At the r2SCAN level, the (11-20) Nb4SnC2P surface [No. 187] (4.9 Å slab) shows a mean density of states in a window of roughly ±0.2 eV centred on EF of 0.557 states/eV per atom.
At the r2SCAN level, the (001) surface of SrPd4Bi2 [P42/mnm] (10.9 Å film) shows a mean density of states in a window of roughly ±0.2 eV centred on EF of 0.618 states/eV per atom.
At the PBEsol level, the (110) surface of inverse Heusler Mn2CoGa [F-43m] (6.0 Å film) (remark: doubtful) shows a mean density of states in a window of roughly ±0.2 eV centred on EF of 0.957 states/eV per atom, a spin polarisation in the vicinity of the Fermi level of 14.60 % and a largest local spin magnetic moment μ_spin of 3.278 Bohr magnetons.
At the LDA level, a thin film exposing the (100) face of Ca2Au2Zn (approximately 11 Å thick, indexed in the ordered unit cell, with Ba on the outermost Ca sites) (remark: doubtful) shows a mean density of states in a window of roughly ±0.2 eV centred on EF of 0.572 states/eV per atom.
At the HSE06 level, the (10-11) WMoRu6 surface [No. 164] (8.3 Å slab) shows a mean density of states in a window of roughly ±0.2 eV centred on EF of 0.693 states/eV per atom.
According to PBEsol, IrRh4Al5 [No. 123] has a mean density of states in a window of roughly ±0.2 eV centred on EF of 0.246 states/eV per atom, an arithmetic mean of the Voigt and Reuss shear moduli of 110.0 GPa, an aggregate Young's modulus Y (VRH) of 282.7 GPa, a C11 of 346.5 GPa, a C12 of 156.6 GPa and a C13 of 157.2 GPa.
At the mBEEF level, the (10-10) Y3RhPd2Sn3 surface [No. 189] (13.0 Å slab) shows a mean density of states in a window of roughly ±0.2 eV centred on EF of 0.503 states/eV per atom.
At the HISS level, the (10-11) Mn3Ge surface [No. 194] (9.0 Å slab) shows a mean density of states in a window of roughly ±0.2 eV centred on EF of 0.247 states/eV per atom, a spin polarisation in the vicinity of the Fermi level of 3.30 % and a largest local spin magnetic moment μ_spin of 3.869 Bohr magnetons.